Computed values

r²SCAN+rVV10 predicts that GaN(0001) (0.75 ML OH and 0.25 ML H2O filling the Ga top sites) + 1.0 HCl adsorbed per nm² (A = 1.05 nm² per surface cell) (remark: the polar slab has an unscreened field; the starting surface has a lower form) has a number of broken back bonds per cell of 0.0.